Simulation summary

| Formula | Space group | Theory | Remark | Energy of mixing from HfTe and SnTe in the P4/nmm structure [meV/atom] |
|---|---|---|---|---|
| HfSn₃Te₄ | I4mm | DFT-r2SCAN | doubtful: it includes the strain energy of another functional's geometry | 228.7 |